Computed values

aqueous cleavage of the Hf-N bond of Hf(NH2)3-NHHf(NH2)3 (a cluster model of a nitrogen-rich nitride of Hf) by H3PO4, 3 further explicit waters, etchant at 1 mol/L, a path on which the metal first binds the new group by LC-ωPBE-D3(BJ)/SMD//B3LYP-D4 (remark: this method missed its lab check; the change with temperature is unreliable; the metal has fewer neighbors than in many solids, so may react far more easily than its film; the metal may hold too few waters; ωB97M-V's barriers on metals are below measured ones; forms with a further bridge, which can be much lower, were left out) => log10 of the Eyring rate per bond in s⁻¹ (80 °C, 1 mol/L of etchant) 1.2, log10 of the Eyring rate per bond in s⁻¹ (160 °C, 1 mol/L of etchant) 3.5